Calculated properties

| formula | symmetry | functional | result |
|---|---|---|---|
| Zr4TiZn3 | P4/mmm | r²SCAN | states at the Fermi level per eV per atom of its element (Zr 4d) 0.75; states at the Fermi level per eV per atom of its element (Ti 3d) 0.85; states at the Fermi level per eV per atom of its element (Zn 3d) 0.011 |
| RbSe$_{3}$S | P$\bar{1}$ | r2SCAN+rVV10 | electron mass (at 4° from b) 0.29 m_e; electron mass (at 3° from the normal to the ab plane) 1.5 m_e; electron mass (at 5° from a) 6.7 m_e |
| NiCoP$_{2}$O$_{7}$ | C2 | r2SCAN+U | Neel temperature 9.5 K; mean field temperature 16 K; Curie Weiss temperature -14 K; magnon bandwidth 5.2 meV; fastest magnon speed 1.6 km/s; slowest magnon speed 0.38 km/s |
| Y$_{4}$RuIr | P2$_{1}$/c | r²SCAN | reflectance (450 nm) 48 %; reflectance (550 nm) 50 %; reflectance (633 nm) 53 %; reflectance (650 nm) 53 % |
| Sr$_{3}$In$_{8}$Sn$_{3}$ | Immm | r²SCAN | absorption of a small sphere in water (400 to 700 nm) 11 μm²/μm³; absorption of a small sphere in water (700 to 1350 nm) 3.6 μm²/μm³ |
| NbNi$_{4}$Al$_{5}$ | P4/mmm | r²SCAN | mean Bader charge (Nb) 0.06 e; mean Bader charge (Ni) -1.94 e; mean Bader charge (Al) 1.54 e |
| trigonal Cs2F6U | #164 | HSE06 | computed band gap 3.58 eV |
| Y$_{5}$Ru$_{4}$Pd | P4/mmm | r²SCAN | volume 19.9 Å³/atom |
| MnIrGe | P-62m | r²SCAN | sizes of spin moments (with spin-orbit coupling, Mn) 3.93 μB; sizes of spin moments (with spin-orbit coupling, Ir) 0.17 μB; net spin moment (with spin-orbit coupling) 4.03 μB per formula unit |
| La2CuSbS5 | Ima2 | r²SCAN | distance to the next valence band 0.00 eV |
| LaTiTaO$_{6}$ | C2 | r²SCAN | quadrupole coupling size (Ta) 872 MHz; highest NQR line (Ta) 173 MHz |
| CaAu$_{2}$Zn | R$\bar{3}$m | r²SCAN | states at the Fermi level 0.38 per eV per atom |